Simulation summary

DFT-r2SCAN gives an O vacancy with added NH near the interface of amorphous Al2O3 on bixbyite In2O3(001) (depth into In2O3 (bixbyite) from interface 1: 0.0 Å) (remark: one site in one model; one charge is only metastable; the glass itself may hold the carrier; the same calculation in HSE06 missed its lab check) an E_V-referenced ε(+1/0) of bixbyite In2O3 of -0.04 eV.